compound, symmetry, system, theory, remark, E_surf [J/m²], observed
K5Sr2Bi3, I4/mmm, "(100) surface, 11.5 Å film", PBEsol, -, 0.33, -
FeB-type TiSi(001), "Pnma, #62", 5.0 Å film, RPBE, doubtful: it includes the strain energy of another functional's geometry, 2.16, -
GaAlNP(11-20), "R3m, #160", 7.0 Å film, r2SCAN, doubtful: it includes the strain energy of another functional's geometry, 0.50, -
Ag(111), -, 16.4 Å film, PBE, doubtful: it includes the strain energy of another functional's geometry, 0.71, Ag (Fm-3m): mean surface energy 1.14 J/m² (crystal-vapor)
hcp Au, P63/mmc, "(0001) surface, 12.0 Å film", PBEsol, "doubtful: the k-mesh, or the interpolation on it, may be too coarse", 0.95, "Au (fcc, Fm-3m): mean surface energy 1.4 J/m²"
TaVO5, P21/m, "(010) surface, 7.5 Å film", r2SCAN+rVV10, -, 0.78, -
fluorite-type SrCl2(111), "Fm-3m, #225", 12.0 Å film, PBE, -, 0.20, -
beta-Si3N4(0001), -, 5.9 Å film, revPBE, doubtful: it includes the strain energy of another functional's geometry, 2.41, Si3N4 (phase not stated): mean surface energy 1.8 J/m² (clean powder surface)
W2Si3Ge(010), "Amm2, #38", 6.9 Å film, PBEsol, -, 2.35, -
TaW2(001), "Fmmm, #69", 20.3 Å film, MACE-MPA-0 (machine-learned potential), -, 3.38, -
ZrP2(010), "Pnma, #62", 7.0 Å film, PBEsol, -, 1.66, -
AlBAs2(11-20), "R3m, #160", 5.6 Å film, PBE, -, 0.66, -